With CHGNet 0.3.0 (machine-learned potential), we obtain for Mn6C2O [P42/mnm] a lowest zone-centre optic mode frequency (negative when imaginary) of -87.27 cm-1.

With PBEsol, we obtain for ZrNbSi2Sb2 [P4mm] a lowest zone-centre optic mode frequency (negative when imaginary) of 115.4 cm-1.

With PET-MAD-S 1.6 (machine-learned potential), we obtain for Hf6AlGa2N3 [C2/m] a lowest zone-centre optic mode frequency (negative when imaginary) of 93.25 cm-1.

Calculations on FeY₂BaO₆ [#148] with MACE-MPA-0 (machine-learned potential) yield a lowest zone-centre optic mode frequency (negative when imaginary) of 49.77 cm-1.

With PET-MAD-S 1.6+D3(BJ) (machine-learned potential), we obtain for ScB4P5 [I-4] a lowest zone-centre optic mode frequency (negative when imaginary) of 119.1 cm-1.

With PET-OMat-S (machine-learned potential), we obtain for SnNa₂BrI₃ [#107] a lowest zone-centre optic mode frequency (negative when imaginary) of -74.08 cm-1.

With EAM (force field), we obtain for Ti4TaAl5 [P4/mmm] (remark: doubtful: it relaxed to a cell whose proportions differ from the given one's by over 8%) a lowest zone-centre optic mode frequency (negative when imaginary) of 31.47 cm-1.

Calculations on Li₂CoMn [#123] with PBEsol yield a lowest zone-centre optic mode frequency (negative when imaginary) of 134.0 cm-1.